Computed values

1. InP (F-43m) with Tl on 3.12% of the In sites (6.1×10²⁰ cm⁻³), periodic array of neutral dopants, at the undoped r2SCAN+rVV10 lattice, no spin-orbit coupling: r²SCAN (remark: the same calculation in HSE06 missed its lab check) computed Eg(doped) − Eg(undoped), taken between host-like band edges -0.062 eV
2. SrTiO3 in the cubic Pm-3m structure with 6.25% of the Ti atoms replaced by Zr (1.0×10²¹ cm⁻³), periodically doped with neutral impurities, r2SCAN cell parameters from before doping, excluding SOC: HSE06 on r²SCAN geometries (remark: this method missed its lab check; forms that distort the whole host were lower) computed Eg(doped) − Eg(undoped), taken between host-like band edges 0.073 eV
3. Ga_Zn-doped MgZnO2 (Pmc2_1, 3.12% of Zn sites, 6.6×10^20 cm^-3), periodically doped ordered alloy, neutral impurities, r2SCAN cell parameters from before doping, excluding SOC: r²SCAN (remark: the same calculation in HSE06 missed its lab check) computed Eg(doped) − Eg(undoped), taken between host-like band edges -0.045 eV
4. Zn2SnO4 (P4122) with substitutional Zr_Sn on 6.25% of Sn sites, 7.7×10²⁰ /cm³, periodically doped with neutral impurities, r2SCAN cell parameters from before doping, excluding SOC: r²SCAN (remark: the same calculation in HSE06 missed its lab check) computed Eg(doped) − Eg(undoped), taken between host-like band edges 0.088 eV
5. Hf-substituted GaN (P63mc, Ga-site dopant fraction 1.39%, dopant density 6.1×10²⁰ cm⁻³), periodically doped with neutral impurities, r2SCAN cell parameters from before doping, excluding SOC: LAK on r²SCAN geometries (remark: the same calculation in HSE06 missed its lab check) computed Eg(doped) − Eg(undoped), taken between host-like band edges 0.033 eV
6. α-Ga2O3:Ti (R-3c) with 1.56% of Ga replaced by Ti (6.5 × 10^20 cm^-3), neutral-dopant supercell, cell held at the pristine r2SCAN lattice, point symmetry 1 at the site, spin-orbit coupling omitted: LAK on r²SCAN geometries (remark: the same calculation in HSE06 missed its lab check; another form is close in energy, and other methods may prefer it; other states lie between the host-like edges) computed Eg(doped) − Eg(undoped), taken between host-like band edges 0.060 eV
7. GaN (P63mc) with Y on 2.78% of the Ga sites (1.2×10²¹ cm⁻³), periodic array of neutral dopants, at the undoped r2SCAN lattice, no spin-orbit coupling: HSE06 on r²SCAN geometries (remark: this method missed its lab check) computed Eg(doped) − Eg(undoped), taken between host-like band edges 0.086 eV
8. Si_Mg-doped MgZnO2 (Pmc21) at 6.25% site fraction, 1.3×10²¹ Si/cm³, periodically doped ordered alloy, neutral impurities, r2SCAN cell parameters from before doping, excluding SOC: LAK on r²SCAN geometries (remark: the same calculation in HSE06 missed its lab check) computed Eg(doped) − Eg(undoped), taken between host-like band edges -0.113 eV
9. BP (F-43m) with 3.12% of the P atoms replaced by S (1.3×10²¹ cm⁻³), periodically doped with neutral impurities, r2SCAN cell parameters from before doping, excluding SOC: LAK on r²SCAN geometries (remark: the same calculation in HSE06 missed its lab check) computed Eg(doped) − Eg(undoped), taken between host-like band edges -0.014 eV
10. BN in the cubic F-43m structure with 1.56% of the N atoms replaced by Ge (1.3×10²¹ cm⁻³), regular array of uncharged dopant atoms, r2SCAN-optimized cell of the undoped host, site point group 3m, spin-orbit effects omitted: TASK on r²SCAN geometries (remark: not checked against measurements; another form is close in energy, and other methods may prefer it; other states lie between the host-like edges) computed Eg(doped) − Eg(undoped), taken between host-like band edges 0.183 eV
11. InAlP2 in the P-4m2 structure with 3.12% substitution of In by Zn (3.4×10²⁰ cm⁻³), periodically doped ordered alloy, neutral impurities, r2SCAN cell parameters from before doping, excluding SOC: LAK on r²SCAN geometries (remark: the same calculation in HSE06 missed its lab check) computed Eg(doped) − Eg(undoped), taken between host-like band edges -0.019 eV
12. beryllium-doped GaSb (F-43m) with a dopant concentration of 2.7×10²⁰ atoms/cm³ (1.56% of the gallium replaced), neutral dopants in a periodic supercell, lattice constants fixed at the undoped r2SCAN+rVV10 values, without SOC: LAK on r²SCAN geometries (remark: the same calculation in HSE06 missed its lab check) computed Eg(doped) − Eg(undoped), taken between host-like band edges 0.007 eV
13. MoSe2 (2H polytype, P63/mmc) containing 6.7×10²⁰ Re atoms per cm³ on 4.17% of its Mo lattice sites, bulk layered material, ordered neutral dopants, lattice constants fixed at pristine r2SCAN+rVV10 values, SOC neglected: HSE06 on r²SCAN+rVV10 geometries (remark: this method missed its lab check) computed Eg(doped) − Eg(undoped), taken between host-like band edges -0.001 eV
14. carbon-doped InSb (F-43m) with a dopant concentration of 9.0×10²⁰ atoms/cm³ (6.25% of the antimony replaced), neutral dopants in a periodic supercell, lattice constants fixed at the undoped r2SCAN+rVV10 values, without SOC: LAK on r²SCAN geometries (remark: the same calculation in HSE06 missed its lab check; the doped cell's gap is inverted) computed Eg(doped) − Eg(undoped), taken between host-like band edges -0.370 eV
15. InAs (F-43m) with 6.25% of the As atoms replaced by Sb (1.1×10²¹ cm⁻³), neutral dopants in a periodic supercell, lattice constants fixed at the undoped r2SCAN+rVV10 values, without SOC: TASK on r²SCAN geometries (remark: the same calculation in HSE06 missed its lab check) computed Eg(doped) − Eg(undoped), taken between host-like band edges 0.020 eV
16. GaP (F-43m) with C on 6.25% of the P sites (1.5×10²¹ cm⁻³), periodic array of neutral dopants, at the undoped r2SCAN lattice, no spin-orbit coupling: TASK on r²SCAN geometries (remark: the same calculation in HSE06 missed its lab check) computed Eg(doped) − Eg(undoped), taken between host-like band edges 0.008 eV